Computed values

1. AlGaScN3 (P3m1), shear strain of +5.4% between the [0001] and [11-20] directions: DFT (PBEsol) (remark: without LO-TO splitting) top zone-centre optical mode 709 cm⁻¹
2. LaFI2 (R3m): rev-vdW-DF2 (remark: without LO-TO splitting) top zone-centre optical mode 267 cm⁻¹
3. Al2Au3PdCa2 (P3m1): DFT (PBEsol) (remark: without LO-TO splitting) top zone-centre optical mode 270 cm⁻¹
4. NiAuCu3In (P3m1): PET-OMat-S (machine-learned potential) (remark: without LO-TO splitting) top zone-centre optical mode 209 cm⁻¹
5. ordered Hf0.5Zr0.5Si (P4/mmm), [100] axis strained uniaxially by +3%: SevenNet-l3i5 (machine-learned potential) (remark: without LO-TO splitting) top zone-centre optical mode 374 cm⁻¹
6. Pt2LaAs (I-42d): PET-MAD-S 1.6 (machine-learned potential) (remark: without LO-TO splitting) top zone-centre optical mode 304 cm⁻¹
7. In3NaP2Te2 (P-4m2): SevenNet-l3i5 (machine-learned potential) (remark: without LO-TO splitting) top zone-centre optical mode 318 cm⁻¹
8. Nb4Cu3 (P6/mmm): HISS (remark: without LO-TO splitting) top zone-centre optical mode 283 cm⁻¹